Calculated properties

r²SCAN with HSE06 band edges gives the erbium vacancy (V<sub>Er</sub>) in NaErO<sub>2</sub> [C2/c] (site 4e at 0 0.31 0.25) (remark: further charges may be stable) an emission linewidth at 300 K for electron capture by the -2 charge state of 0.67 eV.
DD-RSH-CAM gives O on F's site in orthorhombic YF3 [Pnma] (site 4c at 0.48 0.25 0.91) a full width at half maximum of the emission band at 300 K for hole capture at charge -1 of 0.89 eV.